According to PBEsol on HSE06 geometries, Nb(Zr)-N(O) in monoclinic ZrO2 (space group P2_1/c) (charge -1, spin 1/2, on the O site with 4 Zr at a mean 2.21 Å, about C1 symmetry, nucleus: Zr with 6 O at 2.07 to 2.31 Å and 1 N at 2.19 Å, 3.34 Å from the atom with the most spin) (remark: hardly checked against measurements for such a metal; the isotropic part is numerically unsure by about 3 MHz; the isotropic part lacks core polarization) has an isotropic ⁹¹Zr hyperfine coupling a of -2.33 MHz.